Calculations on the reaction Ir(acac)* → Ir* + acac* on Si-terminated IrSi(011) (axes b < a < c) (acac: acetylacetonate) with r2SCAN+rVV10//rev-vdW-DF2 (remark: the same calculation in rev-vdW-DF2 missed its lab check; the barrier may be too low, as DFT didn't follow the whole path) yield an energy barrier for the surface reaction from the adsorbed initial state of 0.97 eV.
With LAK on r2SCAN geometries, we obtain for an O atom (bonded to 2 In and 1 Ga; 2.80 Å from the defect) at an O vacancy holding one H (charge -1; as H on metal; the missing O was bonded to 2 In and 1 Ga; nearest metals In at 1.4 Å, In at 2.1 Å, Ga at 2.7 Å, Ga at 3.2 Å and Zn at 3.2 Å) in amorphous InGaZnO4 of low density (5.53 g/cm³) (remark: such values missed their lab check; a learned potential made the glass; it may ionize in a larger cell; metals trap two of the electrons, and in HSE06 such forms are almost never as stable as charge +1) a ¹⁷O quadrupole coupling constant (C_Q) of 3.85 MHz.
Calculations on the aqueous conversion of [Fe(C3H4N2)(OH)(H2O)4]²⁺ (octahedral, sextet, ligand bound by 1 ring N, protonated at ring N) to [Fe(C3H4N2)(OH)(H2O)3]²⁺ (trigonal bipyramidal, sextet, ligand bound by 1 ring N, protonated at ring N) (balanced by liquid water; ligand, in any protonation state: imidazole) with PBE0-D3(BJ)/SMD//B3LYP-D4 with no outer waters (remark: not checked against measurements) yield a change in standard Gibbs free energy at 25 °C of 19.9 kJ/mol.
Calculations on the reaction [C4H10O3P]* + Ru(PhEt)(Et-chd) → [C4H10O3P]Ru(PhEt)* + Et-chd (Ru(PhEt)(Et-chd) = (1-ethyl-1,4-cyclohexadiene)(ethylbenzene)ruthenium) at a full inhibitor layer of butylphosphonic acid (bound by BuPO3H2 + OH* → PC4H10O3* + H2O; 3.4 per nm²), less one molecule per cell, on a-SiO₂ (4.1 OH/nm²) (1.45 nm² periodic slab, gas held at 10 Pa) with transition-state theory on optB88-vdW//r2SCAN+rVV10 (remark: not checked against measurements; a spectator ligand has slipped on or left its metal; from a constrained structure, not a true saddle; one patch of a glass that a learned potential made; the constraint may raise the top; the products lie above the transition state; the separated products may be too high; the slab has a lower form; with estimated vibrations) yield a log10 of the site-normalized net reaction rate in s⁻¹ at 150 °C, with competing channels neglected of -21.2, a log10 of the site-normalized net reaction rate in s⁻¹ at 250 °C, with competing channels neglected of -15.5 and a log10 of the site-normalized net reaction rate in s⁻¹ at 350 °C, with competing channels neglected of -12.4.